First-principles data

Formula; Symmetry; Theory; Remark; Heat of formation [eV atom⁻¹]
Pb3Zn2S5; R3m; rVV10; -; -0.70
HfWGa4; F-43m; HSE06; -; 0.08
Mg4ZnTe5; R3m; HSE06; -; -0.95
YScIn6; P4/mmm; r²SCAN; -; -0.42
GeSn4C; Cm; PBEsol; -; 0.40
WRuSiGe3; Cm; PET-OMAD-S (machine-learned potential); -; -0.10
SrMg2O3; Immm; MACE-MPA-0+D3(BJ) (machine-learned potential); -; -2.92
Sc4In3N7; Immm; PBEsol; -; -1.07
Mg2ScAg; F-43m; vdW-DF3-opt1; -; -0.17
Al2Si2SO5; Cm; SevenNet-0 (machine-learned potential); -; -2.25
LaRuC2; Cmcm; r²SCAN; -; -0.33
BaSr3Ag4Se6; Cm; r2SCAN+D3(BJ)-ATM; doubtful: it includes the strain energy of another functional's geometry; -1.40
HfNbPtS6; P3m1; BEEF-vdW; -; -1.01
CaAgAsO4; I-4; vdW-DF-cx; doubtful: it relaxed to a cell whose proportions differ from the given one's by over 8%; -1.53
ZrTiSnSe6; P3m1; GAM; doubtful: it includes the strain energy of another functional's geometry; -0.53
P8SeS3; P1; rVV10; -; -0.06
LiFeSn2O6; R3; OFR2; not the ground state; -1.64
NbPd6Sn; P4/mmm; MACE-MPA-0 (machine-learned potential); -; -0.46
InGa5NPBi4; Pmm2; MACE-MPA-0 (machine-learned potential); -; -0.03
HfTa2CN2; I4mm; optPBE-vdW; -; -1.18
NaBeAs; P-6m2; r²SCAN; -; -0.52
Ca3PN3; P4/mmm; PBEsol; -; -0.80
CuC2N2S2; C2/m; HSE06; doubtful: it includes the strain energy of another functional's geometry; 0.28
Ti3NbZn2; P4/mmm; PBEsol; -; -0.13